an O vacancy near the interface of amorphous Al2O3 on ZnO(11-20), 0.8 Å into the amorphous Al2O3 from interface 2, at a site bonded to 2 Al + 1 Zn by HSE06 (remark: one site in one model; this method missed its lab check) → isotropic Al-27 hyperfine coupling of the atom with the most spin (charge state +1) 576.2 MHz
O vacancy near the interface of amorphous Al₂O₃ on single-layer MoS₂, within a-Al₂O₃, 4.8 Å beyond interface 2, first shell of 3 Al by HSE06+D3(BJ) (remark: one site in one model; this method missed its lab check) → isotropic Al-27 hyperfine coupling of the atom with the most spin (charge state +1) 321.7 MHz